First-principles data

## gaseous Ti(C5Me5)⁻, triplet, anion of: (pentamethylcyclopentadienyl)titanium
PBE0-D3(BJ)//ωB97X-D3(BJ) results
remark: a ground state's spin is unsure
electronic energy difference E(quintet) − E(triplet): 0.09 eV

## CH<sub>3</sub>CH(CH<sub>3</sub>)NH<sub>2</sub> adsorbed on the Ni/Si-terminated NiSi(111) surface
rev-vdW-DF2 results
remark: this method missed its lab check on binding energies
G<sub>ads</sub> (harmonic), 10 Pa, 200 °C: -0.25 eV
G<sub>ads</sub> (harmonic), 10 Pa, 300 °C: 0.01 eV
G<sub>ads</sub> (harmonic), 10 Pa, 400 °C: 0.26 eV

## WC [P-6m2], Co migration by the interstitial mechanism
HSE06 on r²SCAN geometries results
remark: not checked against measurements; a hybrid on so coarse a k-mesh is unreliable in a metal
migration barrier within the (001) plane: 3.24 eV

## the reaction Al(N(CH3)2)Br* → AlBr* + N(CH3)2* on Al-terminated Al3Ti(110)
harmonic transition-state theory on rev-vdW-DF2 results
remark: this method missed its lab check on barriers
log10 k<sub>f</sub>(200 °C) in s⁻¹: 3.1
log10 k<sub>f</sub>(300 °C) in s⁻¹: 4.9
log10 k<sub>f</sub>(400 °C) in s⁻¹: 6.2
log10 of the reverse rate constant in s⁻¹ at 300 °C, per site at unit coverages: 8.5

## amorphous multicomponent oxide with In, Ga and Zn cations in a mole ratio of 2:1:1, metal atom (of those within 4 Å) whose 1s level changes most at an O vacancy (charge +2)
LAK ΔSCF on r²SCAN geometries results
remark: not checked against measurements; a learned potential made the glass; some sites aren't minima in HSE06; most sites include a lasting rearrangement of the glass
1-standard-deviation spread of the Zn 2p XPS chemical shift over the 9 sites at which that atom is zinc: 0.16 eV

## gas-phase dissociation Me2S2⁻ → SMe⁻ + SMe, parent molecule: dimethyl disulfide
ωB97M-V//ωB97X-D3(BJ) results
remark: not checked against measurements
dissociation energy at 0 K: 1.02 eV

## rutile polymorph of TiO<sub>2</sub>, epitaxial (111) film retaining 50% of the pseudomorphic strain on IrO<sub>2</sub>, space group C2/m, indexed on the ideal rutile cell with a ≤ b, monodomain, fixed strain, T = 0 K
r²SCAN+rVV10 with PBEsol's Born charges and ε∞ results
remark: this method missed its lab check; its symmetry isn't settled; undoped rutile TiO2 comes out much too soft
average static dielectric constant: 254
static out-of-plane permittivity: 264
static k-value in the a direction: 182
static κ along the b axis: 182
static ε<sub>r</sub> along c: 396

## lone V atom on a substrate-free pristine InSe single layer
r²SCAN+rVV10 results
remark: not checked against measurements; the highest hop lies on one face, not in the crossing
out-of-plane migration barrier through the layer, starting at the deepest site: 1.53 eV

## gas-phase reaction W(SiMe3)F5 → WF5 + SiMe3
a collision-limit estimate on CCSD(T)//PBE0-D3(BJ) results
remark: not checked against measurements
log10(k∞,max/s⁻¹) at 200 °C: -1.3
log10(k∞,max/s⁻¹) at 300 °C: 2.4
log10(k∞,max/s⁻¹) at 400 °C: 5.0

## the reaction Ni(CH2CHCH2)(Cp)* → Ni(cyclo[CCHCHCHCH])(CH2CHCH2)* + H* on Ni-terminated δ-Ni2Si(100) (axes b < a < c)
RPBE//rev-vdW-DF2 results
remark: close to its periodic image, so may depend on the cell's size; the barrier may be too low, as DFT didn't follow the whole path
transition-state energy relative to the adsorbed reactant: 1.56 eV
energy of the activated complex relative to the reactant in the gas phase: 0.26 eV

## TiO<sub>2</sub> in the anatase structure with Ti-site substitution of 1 Si per 8 f.u., (101) film, 0% epitaxial strain, P-42m structure
r²SCAN+rVV10 results
remark: not checked against measurements
effective co-ordination number of silicon: 6
max. Si displacement from ideal site: 0.00 Å
max. O displacement from ideal site: 0.19 Å

## zincite (zinc(II) oxide), Pt-on-Zn substitution (PtZn), charge +1, spin 1/2, about Cs symmetry, nucleus: Pt with 5 O at 2.03 to 2.21 Å, part of the defect and with the most spin
HSE06 results
Voronoi spin population of the atom: 0.602 electrons
atomic s spin population ρ<sub>s</sub> (PAW sphere): 0.018 electrons
PAW-sphere p spin population of the atom: 0.007 electrons
d-orbital spin population in the atom's PAW sphere: 0.511 electrons

## ionizing electron collision that splits a free LiF molecule to give F + Li⁺ + 2e
B2GP-PLYP-D3(BJ)//ωB97X-D3(BJ) results
remark: not checked against measurements
thermochemical reaction threshold ΔE(0 K): 11.28 eV

## pristine C54 TiSi<sub>2</sub>(001), C atom (bonded to O and W, and to 2 Si and Ti of the surface; one of 2 alike) of intact adsorbed W(CO)6, 0.64 nm⁻² coverage
r²SCAN on r²SCAN+rVV10 geometries results
remark: the thin slab distorts; the surface is metastable, as it has a lower form; at best metastable, as a reacted form is lower
C Bader charge (ground state): -1.09 e
Q<sub>Bader</sub> of C (final state, incl. core-hole charge): -1.30 e
increase in the adsorbate's Bader electron population with the core hole (an overestimate of the charge transfer): 0.83
CLS_max − CLS_min for C 1s over like atoms (initial state): 0.21 eV

## first intermediate in the aqueous cleavage of the Si-N bond of SiCl(OH)2-NHSiH3 (a cluster model of nitride with leftover Cl) by HF, 3 further explicit waters, etchant at 1 mol/L, associative path; at this point: adduct
B3LYP-D4/C-PCM results
Si–N distance to the leaving group: 1.712 Å
interatomic distance between Si and F in the new bond: 1.719 Å
new bond–leaving group bond angle: 92 deg

## an O vacancy holding two H in amorphous In-Zn oxide (In:Zn = 1:3), mean over sites, Fermi level at the conduction band minimum, against ½O2 and ½H2
r2SCAN results
remark: a learned potential made the glass; not checked against measurements
E^f (q = +2): 1.90 eV
E^f (q = 0): 3.82 eV

## amorphous multicomponent oxide with In, Ga and Zn cations in a mole ratio of 10:1:1, O atom (bonded to 2 In and 1 Ga at 1.86 to 2.14 Å), defect-free, melt-quenched sample 1
r²SCAN with semicore states results
remark: such values missed their lab check; a learned potential made the glass
¹⁷O C_Q: 4.17 MHz

## reaction AlF<sub>3</sub>(g) + SiH<sub>3</sub>N(CH<sub>3</sub>)<sub>2</sub>(g) → Al(N(CH<sub>3</sub>)<sub>2</sub>)F<sub>2</sub>(g) + SiH<sub>3</sub>F(g) (ligand exchange)
ωB97M-V//ωB97X-D3(BJ) results
remark: not checked against measurements
ΔH of reaction at 298 K: -0.3 kJ mol⁻¹
reaction free energy ΔG at 100 °C and 1 bar: 2.7 kJ mol⁻¹
reaction free energy ΔG at 200 °C and 1 bar: 3.7 kJ mol⁻¹
reaction free energy ΔG at 300 °C and 1 bar: 4.9 kJ mol⁻¹
reaction free energy ΔG at 400 °C and 1 bar: 6.0 kJ mol⁻¹

## product complex of the gas-phase silylation Cu(acac)2 + Si2H6 → Cu(SiH3)(acac) + SiH3OC(CH3)(CHC(CH3)(O)), doublet; acac: acetylacetonate
ωB97X-D3(BJ) results
interatomic distance R(Cu-O) for the bond cleaved during the reaction: 2.06 Å
Mayer bond order of the reaction's scissile Cu–O bond: 0.30
Si–Si distance (breaking bond): 4.00 Å
Si–Si Mayer bond order (breaking bond): 0.00
r(Cu–Si) for the bond made in the reaction: 2.33 Å
copper-silicon bond order from Mayer analysis for the bond that the reaction forms: 0.87

## amorphous HfO<sub>2</sub> with 6.7 OH groups/nm², C atom (bonded to 3 H and Si; one of 3 alike) of intact adsorbed SiMe3(NMe2), 0.84 nm⁻² coverage
r²SCAN ΔSCF on r²SCAN+rVV10 geometries results
remark: its lab check passed, but had no case like this; one small patch, and a learned potential made the glass
C 1s core-level binding energy (CLBE, from the surface's pre-adsorption vacuum level, aligned to one measured peak): 289.06 eV

## am-InGaZnO<sub>4</sub>, O atom (of a hydroxyl; neighbours Ga at 2.08 Å (which has 5 O), Zn at 2.11 Å (4 O), In at 2.19 Å (5 O); H at 0.973 Å; 0.97 Å from the defect) at an O vacancy holding two H (charge +2; as one H on metal and a hydroxyl; the missing O was bonded to 2 In and 1 Ga; nearest metals Ga at 1.8 Å, In at 2.1 Å, In at 3.0 Å, Ga at 3.7 Å and Ga at 3.7 Å)
r2SCAN results
remark: such values missed their lab check; a learned potential made the glass
¹⁷O C_Q: -5.88 MHz
asymmetry η<sub>Q</sub> of the quadrupole coupling tensor: 0.49

## dissociation of adsorbed CH<sub>3</sub>CH<sub>2</sub>CH<sub>3</sub> into CH<sub>3</sub>CH<sub>2</sub>CH<sub>2</sub>* and H* on Si-terminated CoSi<sub>2</sub>(111)
r²SCAN+rVV10//rev-vdW-DF2 results
remark: the same calculation in rev-vdW-DF2 missed its lab check
transition-state energy relative to the adsorbed reactant: 1.13 eV
energy of the activated complex relative to the reactant in the gas phase: 0.83 eV

## amorphous SiO<sub>2</sub> with 4.1 OH/nm², reaction [C2H3O2]* + Mo(NtBu)2(NMe2)2 → NMe2* + [C2H3O2]Mo(NtBu)2(NMe2) (Mo(NtBu)2(NMe2)2 = bis(tert-butylimido)bis(dimethylamido)molybdenum) at a full inhibitor layer of acetic acid (bound by AcOH + OH* → C2H3O2* + H2O; 3.4 per nm²), less one molecule per cell,, cell footprint 1.45 nm²
r²SCAN+rVV10 results
remark: an unconfirmed saddle; one patch of a glass that a learned potential made; the slab has a lower form
d<sub>TS</sub>(Mo–O), reacting atoms: 3.22 Å
d<sub>TS</sub>(N–Si), reacting atoms: 1.83 Å
d<sub>TS</sub>(Mo–N), reacting atoms: 2.43 Å
d<sub>TS</sub>(O–Si), reacting atoms: 2.24 Å

## dissociative ionization of gas-phase MnOF<sub>2</sub> by electron impact to give MnF<sub>2</sub>⁺ + O + 2e⁻
r²SCAN-D4//ωB97X-D3(BJ) results
remark: not checked against measurements
thermochemical reaction threshold ΔE(0 K): 14.20 eV